Mg2PBr (space group R3m), same cell size and shape as Mg2PI; PBE+D3(BJ); calculated lowest direct band-gap energy E_dir: 0.467 eV
HfMoCN (space group Pm), +1.5% equibiaxial strain in (001); PBEsol; unit cell dimension a: 5.340 angstrom; lattice constant b: 5.899 angstrom; lattice parameter c: 5.246 angstrom; crystal density: 10.51 g/cm³; mean nearest-neighbor separation: 2.089 angstrom; shortest Hf–X distance (X in the first shell): 2.090 angstrom
VGe2As, 2D sheet, both in-plane lattice constants changed by -1%; PBE; density of states N(E) averaged over approximately E_F ± 0.2 eV: 0.420 states/eV per atom; energy relative to the unstrained structure: 1.152 meV per atom; mean in-plane stress (σ_xx + σ_yy)/2 (negative in compression): -0.553 N/m
tetragonal HfO2, uniaxial strain ε = -2% along [001]; PBE; minimum optical phonon frequency ω_min at the Γ point (imaginary modes negative): 66.96 1/cm